[r2SCAN+rVV10] amorphous Si₂N₂O surface with 1.7 NH₂/nm², 3.4 OH/nm² and 3.4 NH/nm², etch step (*NH)(*O)Si(OH)2 + H2O(g) → (*NH)Si(OH)3 + *OH (H2O breaking the Si-O back bond; once the site has reacted with 1 H2O), reacting Si initially has nearest neighbors O at 1.62, 1.63 and 1.66 Å and N at 1.71 Å and loses its bond to the one at 1.66 Å, 1.18 nm² cell (remark: one patch of a glass that a learned potential made; one site of one small amorphous model; the surface is metastable, as it has a lower form): ZPE(TS) − ZPE(adsorbed reactant) = -0.07 eV, ZPE(TS) − ZPE(separated reactants) = 0.02 eV, ZPE(adsorbed reactant state) − ZPE(separated reactants) = 0.09 eV
[binary-encounter-Bethe (BEB) theory on G0W0 levels//ωB97X-D3(BJ)] gaseous Ta(NtBu)Br3, name: tribromo(tert-butylimido)tantalum (remark: not checked against measurements): electron-impact ionisation rate coefficient for Maxwellian electrons at kT = 2 eV = 8e-16 m³/s, electron-impact ionisation rate coefficient for Maxwellian electrons at kT = 3 eV = 6.9e-15 m³/s, electron-impact ionisation rate coefficient for Maxwellian electrons at kT = 5 eV = 4.6e-14 m³/s, electron-impact ionisation rate coefficient for Maxwellian electrons at kT = 10 eV = 2.3e-13 m³/s
[r2SCAN+rVV10] Zr-substituted wurtzite Al₀.₇₅Sc₀.₂₅N (cation-site fraction 6.25%) with compensating cation vacancies (cation-site fraction 2.08%), (0001) layer under equibiaxial strain of -1%, one Al₃₂Sc₁₂Zr₃N₄₈ special quasi-random cell, domain-wall-free polarity inversion through the h-BN-like layered structure (remark: not checked against measurements): energy barrier for polarization reversal = 259.9 meV per formula unit, ΔE between final and initial polarization states, E_final − E_initial, with dopants kept on their original sites = 9.9 meV per formula unit, switched charge density along c divided by two (Ps) = 108.3 μC/cm2
[RPBE//rev-vdW-DF2] Cu(hfac)(vtms) adsorbed on Al-terminated θ-CuAl2(001) precovered with 1.6 hfac per nm², 1.83 nm² cell, hfac: hexafluoroacetylacetonate, vtms: vinyltrimethylsilane, SiC5H12 (remark: the same calculation in rev-vdW-DF2 missed its lab check on clean surfaces; the surface itself rearranges; the layer rearranges into a higher form than its reference, and a lower one may exist; it may split as it lands; it binds differently on the clean surface): change in adsorption energy relative to the clean surface (positive = weaker binding) = 1.62 eV
[RPBE at r2SCAN's lattice] cassiterite (stannic oxide), substitutional nitrogen on the oxygen site complexed with substitutional indium on the tin site, charge +3, C1 symmetry, local vibrational mode: the 2nd highest of 2 found about its light atoms, an asymmetric O-N-O stretch (remark: its lab check passed, but had no case like this): ω_harm = 839 cm-1
[LDA on r2SCAN+rVV10 geometries] a shorted capacitor of polar (Pca21) HfO2 (001) between Zr(0001) electrodes, 8 cation planes thick, hcp Zr strained to fit the film, abrupt single-domain model, polarization counted from cubic fluorite (remark: the same calculation in HSE06 missed its lab check; the electrode is strained by up to 7.1%; an electrode reconstructed): electron Schottky barrier height with polarization pointing away from the interface = 0.83 eV, electron barrier Φe at the interface with positive bound polarization charge = 1.08 eV, hole injection barrier at the electrode from which the polarization points away = 3.47 eV, φBp at the interface where P points from the film into the electrode = 3.21 eV
[PBEsol ΔSCF on r2SCAN geometries] 2H-WSe2 (P63/mmc), N on Se's site next to Nb on W's site, 2H polytype, at the measured lattice, charge 0, atom: Nb with 1 N at 2.02 Å and 5 Se at 2.58 to 2.62 Å, part of the defect (remark: such values missed their lab check, which had only other elements): Nb 3d XPS chemical shift vs. Nb on the W site (q = -1) = 0.50 eV
[harmonic transition-state theory on r2SCAN+rVV10//rev-vdW-DF2] reaction Rh(EtCp)(cod)* + O* → Rh(EtCp)* + cyclo[CH(O)CH2CH2CHCHCH2CH2CH]* on Rh(211) precovered with 7.9 O per nm², 1.78 nm² cell, cod: 1,5-cyclooctadiene (remark: the same calculation in rev-vdW-DF2 missed its lab check on clean surfaces' barriers; the layer rearranges into a higher form than its reference, and a lower one may exist; the barrier may be too high, as the path starts above the reactants' lowest state; only an estimate, as no saddle converged; the slab's lower magnetic state isn't used; may be too fast, as any rise to the separated fragments isn't counted): log10(kf/s⁻¹) at 200 °C, per site at unit coverages = -12.6, log10(kf/s⁻¹) at 300 °C, per site at unit coverages = -7.9, log10(kf/s⁻¹) at 400 °C, per site at unit coverages = -4.6
[DFT-r2SCAN] wurtzite gallium(III) nitride, beryllium in an interstitial position complexed with substitutional aluminum on the gallium site, charge state +2 (remark: such values missed their lab check, which had only other elements): mean initial-state Ga 2p binding energy shift of 2 atoms at 2.7 Å from the defect centre, relative to the pristine crystal = 1.35 eV, mean initial-state Ga 2p binding energy shift of 2 atoms at 2.8 Å from the defect centre, relative to the pristine crystal = 1.02 eV, mean initial-state Ga 2p binding energy shift of 2 atoms at 3.3 Å from the defect centre, relative to the pristine crystal = 1.08 eV, initial-state shift in Ga 2p core-electron binding energy (ΔCEBE) from its perfect-crystal value, for a single atom 3.7 Å from the defect center = 0.98 eV, initial-state shift in Ga 2p core-electron binding energy (ΔCEBE) from its perfect-crystal value, for a single atom 4.1 Å from the defect center = 0.58 eV
[PBEsol ΔSCF on r2SCAN+rVV10 geometries] clean C54 TiSi₂(001) surface, O atom (bonded to C and Ti; one of 2 alike) of intact adsorbed Ti(OiPr)4, 0.64 nm⁻² coverage (remark: not checked against measurements; the thin slab distorts; the surface is metastable, as it has a lower form): core-level O 1s binding-energy shift (relative to O bonded to C and Ti in gaseous Ti(OiPr)4, after adding the adsorbate-free surface's work function) = -1.64 eV
[ωB97X-D3(BJ)] exchange reaction RuHF₄(g) + SiH₄(g) → RuH₂F₃(g) + SiH₃F(g): distance between the newly bonded Si and F atoms in the second product = 1.61 Å, Si-F Mayer BO (bond formed, product 2) = 1.06, Hirshfeld charge at the Si center of the second product = 0.43 e
[ωB97M-V/C-PCM//B3LYP-D4] Ti(OH)₃–OTi(OH)₃ + H₃O⁺(aq) (Ti–O acid hydrolysis, TiO₂ cluster model), cluster-continuum, 1 added explicit waters, etchant at 1 M, hydrolysis path (remark: this method missed its lab check; the metal has fewer neighbors than in many solids, so may react far more easily than its film; the metal may hold too few waters; with so few waters the barrier may be far off; ωB97M-V's barriers on metals are below measured ones; forms with a further bridge, which can be much lower, were left out): overall free-energy barrier ΔG‡ (25 °C, largest climb from the reactants or any earlier minimum) = 68.2 kJ/mol, log10 of the Eyring rate constant per bond (s⁻¹) at 25 °C and 1 M etchant = 0.8
[LAK with a full core hole on r2SCAN geometries] InGaZnO₄ quenched into the amorphous state at 3 K ps⁻¹, O atom (neighbours Ga at 1.89 Å (which has 5 O), Zn at 1.95 Å (4 O), In at 2.16 Å (6 O)), no defects, quench #8, broadening = 1 eV, energy calibrated to expt. ZnO peak (remark: such values missed their lab check; a learned potential made the glass): O K-edge absorption onset at a cross section of 0.25 Mb = 531.93 eV, normalized first moment of the O K-edge XAS spectrum over 528–548 eV = 538.69 eV, O K-edge XAS peak position (1st of 3 peaks) = 533.5 eV, absorption peak position E_peak at the O K edge (peak 2 of 3) = 536.3 eV, O K-edge XANES peak position (peak 3 of 3) = 546.5 eV
[DFT-r2SCAN] hexagonal silicon carbide (SiC) (P6₃mc), substitutional Si on the C site at the C-core 90° Shockley partial in the basal plane, 4H polytype, Burgers vector 1/3⟨1-100⟩, line along ⟨11-20⟩, glide plane (0001), core structure: glide set, with the double-period reconstruction, one defect per 12.3 Å of line: shortest interatomic distance to Si at the core in charge state 0 = 1.86 Å, Löwdin charge on Si at the dislocation core in charge state 0 = 0.24 e, lowest-energy site to core center distance (q = 0) = 0.7 Å, excess Voronoi volume of its most stable site in the clean dislocation core, for charge state 0 = -5.6 %
[DFT-HSE06] monoclinic ZrO2 (P21/c), Nb on Zr's site next to Si on Zr's site, charge 0, spin 1/2, about C1 symmetry, nucleus: O with 1 Nb at 2.01 Å and 2 Zr at 2.09 to 2.13 Å, 2.01 Å from the atom with the most spin: principal component of A(¹⁷O) with the smallest absolute value = 6.24 MHz, ¹⁷O A-tensor eigenvalue of intermediate magnitude = 6.63 MHz, principal component of A(¹⁷O) with the largest absolute value = -7.15 MHz, core contribution to the ¹⁷O Fermi contact term = 1.46 MHz
[HISS] interstitial C atom close to the interface between Al₂O₃ and 4H-SiC(0001), 1.0 Å into the amorphous Al2O3 from interface 1, the Si face, (0001), of 4H-SiC against Al2O3, bonded to 1 O + 1 Si at charge +2, bonded to 1 Al + 1 H + 1 O + 1 Si at charge -2 (remark: one site in one model; includes a wider rearrangement of the stack; the same calculation in HSE06 missed its lab check): defect level (+2/+1) above EV of 4H-SiC = 1.41 eV, defect level (+1/0) above EV of 4H-SiC = 1.74 eV